compound & system & method & remark & result \\
\hline
bare Cu(100) slab & reaction MoCl5 → MoCl4* + Cl* at a full inhibitor layer of (dimethylamino)trimethylsilane (bound by SiMe3(NMe2) → SiC5H14N* + ½ H2; 2.0 per nm²), less one molecule per cell,, 1.01 nm² cell & r²SCAN+rVV10 & not checked against measurements & ΔE‡ relative to the separated reactants -4.31 eV; activation energy Ea referenced to the adsorbed state 0.42 eV; ΔE‡ shift of the TS level by the inhibitor (inhibited − uninhibited, best site on each) -0.11 eV; reaction energy from the separated reactants to the adsorbed products -4.52 eV \\
bare Ru(0001) slab & reaction Hf(NMe2)4 → Hf(NMe2)3* + NMe2* (Hf(NMe2)4 = tetrakis(dimethylamido)hafnium) at a full inhibitor layer of pentanenitrile (bound by BuCN → C5H8N* + ½ H2; 2.5 per nm²), 1.57 nm² cell & r²SCAN+rVV10 & not checked against measurements; an unconfirmed saddle; the inhibitors move aside, over an unknown barrier & ΔE‡ relative to the separated reactants 0.51 eV; activation energy Ea referenced to the adsorbed state 1.38 eV; ΔE‡ shift of the TS level by the inhibitor (inhibited − uninhibited, best site on each) 3.71 eV \\
bare W(110) slab & reaction [C2H5O]* + MoO2Cl2 → Cl* + [C2H5O]MoO2Cl* at a full inhibitor layer of ethanol (bound by EtOH → C2H5O* + ½ H2; 6.7 per nm²), less one molecule per cell,, 1.48 nm² cell & rev-vdW-DF2//r²SCAN+rVV10 & not checked against measurements; the reference layer relaxed to a lower form; the top may be a constrained point on the way into the layer & ΔE‡ relative to the separated reactants -0.17 eV \\
bare TiN(100) & reaction [C6H6N]* + Ru(acac)2(CO)2 → [C6H6N]Ru(acac)2(CO)* + CO (Ru(acac)2(CO)2 = bis(acetylacetonato)dicarbonylruthenium) at a full inhibitor layer of aniline (bound by aniline → C6H6N* + ½ H2; 4.5 per nm²), 1.78 nm² cell & r²SCAN+rVV10 & not checked against measurements; from a constrained structure, not a true saddle & ΔE‡ relative to the separated reactants 5.44 eV; activation energy Ea referenced to the adsorbed state 6.07 eV \\
a-HfO2 (6.7 OH/nm²) & reaction O-H* + HfCp(OMe)3 → O-Hf(OMe)3* + CpH (HfCp(OMe)3 = (cyclopentadienyl)trimethoxohafnium) at a full inhibitor layer of aniline (bound by aniline + OH* → C6H6N* + H2O; 4.2 per nm²), 1.19 nm² cell & HSE06-D3(BJ)//r²SCAN+rVV10 & not checked against measurements; from a constrained structure, not a true saddle; one patch of a glass that a learned potential made & ΔE‡ relative to the separated reactants 3.15 eV; activation energy Ea referenced to the adsorbed state 3.88 eV; ΔE‡ shift of the TS level by the inhibitor (inhibited − uninhibited, best site on each) 4.75 eV \\
amorphous Al2O3 with 7.2 OH per nm² & reaction O-H* + MoO2(acac)2 → O-MoO2(acac)* + Hacac (MoO2(acac)2 = bis(acetylacetonato)dioxomolybdenum) at a full inhibitor layer of acetylacetone (enol) (bound by Hacac + OH* → C5H7O2* + H2O; 3.6 per nm²), 1.11 nm² cell & r²SCAN+rVV10 & not checked against measurements; one patch of a glass that a learned potential made; the slab has a lower form & ΔE‡ relative to the separated reactants 1.62 eV; reaction energy from the separated reactants to the adsorbed products -0.07 eV; reaction energy from the separated reactants to the separated products 0.22 eV \\
a-SiO2 (4.1 OH/nm²) & reaction [C8H18O3P]* + Ru(tmm)(CO)3 → [C8H18O3P]Ru(tmm)(CO)2* + CO (Ru(tmm)(CO)3 = tricarbonyl(trimethylenemethane)ruthenium) at a full inhibitor layer of octylphosphonic acid (bound by OctPO3H2 + OH* → PC8H18O3* + H2O; 4.1 per nm²), less one molecule per cell,, 1.45 nm² cell & r²SCAN+rVV10 & not checked against measurements; an unconfirmed saddle; one patch of a glass that a learned potential made; the reference layer relaxed to a lower form; the slab has a lower form & ΔE‡ relative to the separated reactants 1.70 eV; activation energy Ea referenced to the adsorbed state 2.26 eV \\
clean (010) surface of orthorhombic NiSi (Pnma, b < a and b < c) & reaction [C6H5N]H* + Ru(EtCp)2 → [C6H5N]Ru(EtCp)* + EtCpH (Ru(EtCp)2 = bis(ethylcyclopentadienyl)ruthenium) at a full inhibitor layer of aniline (bound by aniline → C6H6N* + H*; 2.7 per nm²), 1.13 nm² cell & r²SCAN+rVV10 & not checked against measurements; from a constrained structure, not a true saddle; other bonds change too; the slab has a lower form & ΔE‡ relative to the separated reactants 2.92 eV; activation energy Ea referenced to the adsorbed state 3.90 eV \\